* Ca3V2O8 (C2/m), -2.25% uniaxial strain along [010], other dimensions held: DFT (r2SCAN) CBM effective mass 2.07 mₑ
* Sn2SeTe (No. 8), +0.5% [100] uniaxial strain: r2SCAN+rVV10 hole effective mass mh* harmonically averaged over directions 0.169 mₑ, energy relative to the unstrained structure 0.107 meV atom⁻¹, axial stress under uniaxial loading (tensile positive) 0.259 GPa
* Mn3FeNi4 intermetallic (No. 139): PBEsol+DMFT maximum long-time d-shell magnetic moment in the paramagnetic phase 3.467 μ_B, largest instantaneous d-shell magnetic moment 3.637 μ_B
* RhAlCu2 intermetallic (No. 25), (001) biaxial strain, ε = -3%: hybrid DFT (HSE06) DOS near EF (about ±0.2 eV) 0.295 states/eV per atom, energy relative to the unstrained structure 22.45 meV atom⁻¹, half-trace of the in-plane stress tensor (compression negative) -9.187 GPa